Computed values

Q: What does r2SCAN+rVV10 give for the band of the skeletal bend at N bonded to two C, Hf and Zn (mixed with the skeletal bend at Hf bonded to three N and O; Zn-N stretch of N bonded to two C, Hf and Zn; one mode per cell) at the reacting site after the step Zn-O-H* + Hf(NMe2)4 → Zn-O-Hf(NMe2)3* + HNMe2 (earlier: ZnMe2 binds at O-H and loses Me as CH4, then H2O replaces the grafted group's Me with OH, releasing CH4) on α-cristobalite SiO2(101) with 4.9 single silanols per nm² (1.6 nm² cell) (remark: the product may have lower forms)?
A: The share of the named motion in the band is 21 %.

Q: What does r2SCAN+rVV10 give for the band of the twist of CH2 bonded to C and N (3 modes per cell) at the reacting site after the step Si-H* + Hf(NEtMe)4 → Si-Hf(NEtMe)3* + HNEtMe on H-terminated Si0.5Ge0.5(100)-(2×1) (one H per dimer atom) (in-plane cell area of 1.2 nm²) (remark: one random arrangement of the alloy; the product may have lower forms)?
A: The share of the named motion in the band is 58 %.

Q: What does r2SCAN+rVV10 give for the band of the bend of OH bonded to Hf and Ru (the higher in wavenumber of 2 such; one mode per cell) at the reacting site after the step O-H* + Ru(EtCp)(dmpd) → O-Ru(EtCp)* + Hdmpd (dmpd = 2,4-dimethylpentadienyl) on hydroxylated monoclinic HfO2(-111), with 2.3 terminal OH and 2.3 bridging OH per nm² (1.3 nm² cell) (remark: the product may have lower forms)?
A: The share of the named motion in the band is 77 %.

Task: estimate the r2SCAN+rVV10 result for the band of the antisymmetric deformation of CH3 bonded to N (mixed with the umbrella of CH3 bonded to N; the lower in wavenumber of 2 such; 4 modes per cell) at the reacting site after the step Ta(NMe2)5 → Ta(NMe2)4* + NMe2* on clean Ru(0001) surface (in-plane cell area of 1.0 nm²) (remark: the product may have lower forms).
Answer: share of the named motion in the band 68 %

Q: What does r2SCAN+rVV10 give for the band of the antisymmetric Si-C stretch of CH3 bonded to Si (mixed with the rock of CH3 bonded to Si; 2 modes per cell) at the reacting site after the step O-H* + SiMe3(NMe2) → O-SiMe3* + HNMe2 on amorphous Al2O3 surface carrying 7.2 × 10¹⁴ OH/cm² (in-plane cell area of 1.1 nm²) (remark: one small patch, and a learned potential made the glass; the product may have lower forms)?
A: The share of the named motion in the band is 62 %.

Task: estimate the r2SCAN+rVV10 result for the band of the rock of CH3 bonded to N (mixed with the umbrella of CH3 bonded to Si; the highest in wavenumber of 4 such; one mode per cell) at the reacting site before the step O-H* + O-SiMe2(NMe2)* → (O)2SiMe2* + HNMe2 (earlier: SiMe2(NMe2)2 binds at O-H and loses NMe2 as HNMe2) on amorphous InGaZnO4 surface carrying 6.9 × 10¹⁴ OH/cm² (in-plane cell area of 1.2 nm²) (remark: one small patch, and a learned potential made the glass).
Answer: share of the named motion in the band 56 %

Task: estimate the r2SCAN+rVV10 result for the band of the symmetric N-C stretch of CH3 bonded to N (mixed with the rock of CH3 bonded to N; Si-N stretch of N bonded to two C and Si; one mode per cell) at the reacting site after the step SiMe3(NMe2) → SiMe3* + NMe2* on bare Si(100), with buckled dimers (p(2×2)) (1.2 nm² cell) (remark: the product may have lower forms).
Answer: share of the named motion in the band 59 %

Task: estimate the r2SCAN+rVV10 result for the band of the Hf-N stretch of NH2 bonded to Hf (mixed with the motion of the slab's own bonds; the higher in wavenumber of 2 such; one mode per cell) at the reacting site before the step N-HfCl(NH2)2* + NH3 → N-Hf(NH2)3* + HCl (earlier: HfCl4 binds at N-H and loses Cl as HCl, then NH3 replaces the grafted group's Cl with NH2, releasing HCl (twice)) on β-Si3N4(0001) with 6.0 NH2/nm² and 6.0 NH/nm² (in-plane cell area of 1.5 nm²) (remark: less sure, as it couples to atoms that were held).
Answer: share of the named motion in the band 52 %

Q: What does r2SCAN+rVV10 give for the band of the rock of CH3 bonded to Si (mixed with the antisymmetric Si-C stretch of CH3 bonded to Si; the 2nd highest in wavenumber of 3 such; 2 modes per cell) at the reacting site after the step Si-H* + SiMe3(NMe2) → Si-SiMe3* + HNMe2 on 4H-SiC(0001):H (1 H per top Si) (in-plane cell area of 1.0 nm²) (remark: the product may have lower forms)?
A: The share of the named motion in the band is 72 %.